Ti5Si (R32), (10-10) surface, 4.3 Å film
functional: HSE06
electron work function: 3.85 eV

La$_{5}$RuTe$_{4}$, (001) surface slab, thickness ≈ 10 Å, indices referred to the ordered cell, Ir substituted for the outermost Ru
functional: HSE06
electron work function: 3.14 eV

Ru$_{2}$GeSn (P4/mmm, no. 123), (110) facet, 6.5 Å thin film
functional: optB88-vdW
electron work function: 4.77 eV

P$_{2}$WO$_{8}$, Si replacing P in a sheet, sublattice concentration 1/6
functional: r2SCAN
remark: doubtful
electron work function: 9.90 eV

PtCu$_{6}$ (R$\bar{3}$m, no. 166), (10$\bar{1}$1) facet, 3.5 Å thin film
functional: optB88-vdW
electron work function: 4.84 eV

Co$_{3}$AgCu$_{2}$ (P3m1, no. 156), (11$\bar{2}$0) facet, 3.8 Å thin film
functional: HSE06
remark: doubtful: the run may have ended in a false, metastable or unconverged electronic or spin state
electron work function: 4.06 eV

Ti$_{2}$Nb$_{3}$N$_{5}$ (I4/mmm, no. 139), (110) facet, 6.5 Å thin film
functional: BEEF-vdW
electron work function: 3.33 eV

Mg$_{3}$ZnAl$_{3}$ (P6$_{3}$/m, no. 176), (10$\bar{1}$0) facet, 13.7 Å thin film
functional: HSE06
electron work function: 3.82 eV

Ba$_{2}$AuCu (Amm2, no. 38), (110) facet, 9.7 Å thin film
functional: HSE06
electron work function: 2.33 eV

Ta4Mn (I4/m), (110) surface, 15.3 Å film
functional: r2SCAN
electron work function: 4.13 eV

MgW$_{4}$Ir$_{5}$ (P4/mmm, no. 123), (110) facet, 3.9 Å thin film
functional: r2SCAN
electron work function: 4.64 eV

HfIrSn, (110) surface slab, ~9 Å thick, outermost Ir replaced by Pt
functional: BEEF-vdW
electron work function: 4.50 eV

LuPb$_{2}$ (I4/mmm, no. 139), (100) facet, 7.7 Å thin film
functional: r²SCAN+SOC
electron work function: 3.64 eV

TaZn$_{8}$ (I4/mmm, no. 139), (100) facet, 8.2 Å thin film
functional: r²SCAN+rVV10+SOC
electron work function: 4.29 eV

Ag$_{4}$Al$_{3}$ (R3m, no. 160), (11$\bar{2}$0) facet, 7.3 Å thin film
functional: SCAN+rVV10
electron work function: 4.40 eV

Ti$_{2}$Co$_{7}$, (001) surface slab, ca. 12 Å thick
functional: PBEsol
electron work function: 4.95 eV

Ni$_{3}$AuBi$_{8}$ (R$\bar{3}$, no. 148), (0001) facet, 11.2 Å thin film
functional: HISS
remark: doubtful: the cells may differ in a second way, such as a distortion that only some of them made, so their differences needn't come from the stated change
electron work function: 4.27 eV

In$_{3}$Se$_{2}$S$_{2}$ (C2/m, no. 12), (110) facet, 3.7 Å thin film
functional: PBEsol
electron work function: 5.26 eV

ScZr$_{2}$N$_{3}$, (10$\bar{1}$0) surface slab, approximately 11 Å thick, {211} in cubic notation, with phosphorus replacing the outermost nitrogen
functional: LDA
electron work function: 4.44 eV

CoAu$_{2}$Zn$_{5}$ (I4/mmm, no. 139), (100) facet, 3.9 Å thin film
functional: PBEsol
electron work function: 4.56 eV

Ag$_{3}$In (P6$_{3}$/mmc, no. 194), (0001) facet, 9.5 Å thin film
functional: SCAN+rVV10
electron work function: 4.56 eV

Pd$_{3}$InSn (C2/m, no. 12), (100) facet, 4.9 Å thin film
functional: r2SCAN
electron work function: 4.57 eV

Zr$_{8}$N$_{2}$O$_{3}$ (C2/m, no. 12), (110) facet, 16.4 Å thin film
functional: PBEsol
electron work function: 3.17 eV

TiTaAl$_{4}$ (Cmcm, no. 63), (010) facet, 6.1 Å thin film
functional: HSE06
electron work function: 4.25 eV